DFT results

PBE predicts that a (11-20)-oriented hexagonal BaCuP surface [P6_3/mmc, #194] has a surface energy per unit area of 0.66 J m⁻².

r²SCAN+rVV10 predicts that a (111)-oriented cubic F8ScTa surface [Pm-3m, #221] (remark: perhaps lowered by a distortion) has a surface energy per unit area of 0.63 J m⁻².

r²SCAN+rVV10 predicts that a (001)-oriented tetragonal Ba2IrRhSb2 surface [P-4m2, #115] has a surface energy per unit area of 0.31 J m⁻².

r²SCAN+rVV10 gives the (111) surface of Zr2ReNi [Fm-3m] a surface energy per unit area of 2.36 J m⁻².

r2SCAN predicts that a (01-13)-oriented trigonal Al4Ca3Co2Si7 surface [P-3m1, #164] (without spin polarization) has a surface energy per unit area of 1.01 J m⁻².

r2SCAN predicts that a (001)-oriented tetragonal PPd6 surface [I4/mmm, #139] has a surface energy per unit area of 1.49 J m⁻².

r²SCAN+rVV10 predicts that a (112)-oriented tetragonal BaSbSr surface [I4/mmm, #139] has a surface energy per unit area of 0.62 J m⁻².

r²SCAN+rVV10 gives a (01-11) slab of trigonal Hf2Se (dihafnium selenide) [P-3m1, #164] a surface energy per unit area of 1.47 J m⁻².

r2SCAN gives a (011)-oriented orthorhombic AuBaSi surface [Immm, #71] a surface energy per unit area of 0.53 J m⁻².

PBE gives a (0001)-oriented rhombohedral NbRh5 surface [R-3m, #166] a surface energy per unit area of 2.01 J m⁻².

r2SCAN predicts that a (110)-oriented cubic As7Tc3 surface [Im-3m, #229] has a surface energy per unit area of 0.92 J m⁻².

r2SCAN predicts that a (110)-oriented orthorhombic LaN7P2Si2 surface [Pmn2_1, #31] has a surface energy per unit area of 1.90 J m⁻².

r²SCAN+rVV10 gives the (001) surface of MgHF [Pmn21] a surface energy per unit area of 0.82 J m⁻².

PBE gives the (110) surface of B2 PdCu [Pm-3m] a surface energy per unit area of 1.41 J m⁻².

r²SCAN+rVV10 predicts that a (101)-oriented tetragonal RhTi surface has a surface energy per unit area of 2.03 J m⁻².

r²SCAN+rVV10 gives a (111)-oriented orthorhombic LaPt surface [Cmcm, #63] a surface energy per unit area of 1.10 J m⁻².

PBE predicts that a (311)-oriented C15 HfMo2 surface has a surface energy per unit area of 2.66 J m⁻².

r2SCAN gives a (100)-oriented tetragonal CuIrSn2Ti2 surface [I-42d, #122] a surface energy per unit area of 1.92 J m⁻².

r²SCAN+rVV10 gives a (001)-oriented tetragonal HfO4Pb surface [P-42_1m, #113] a surface energy per unit area of 1.46 J m⁻².

r2SCAN gives a (101) slab of orthorhombic PtP2 (platinum diphosphide) [Pnnm, #58] a surface energy per unit area of 1.29 J m⁻².

r²SCAN+rVV10 predicts that the (100) surface of cristobalite-like GeSe2 [I-42d] has a surface energy per unit area of 0.49 J m⁻².

PBE gives a (110)-oriented tetragonal B4BaIr4 surface [P4_2/n, #86] (different surface termination) a surface energy per unit area of 1.42 J m⁻².

r2SCAN gives a (130) slab of orthorhombic ThGe2 (thorium digermanide) [Cmcm, #63] a surface energy per unit area of 0.98 J m⁻².

r²SCAN+rVV10 gives a (111)-oriented C15b Cu5Zr surface a surface energy per unit area of 2.03 J m⁻².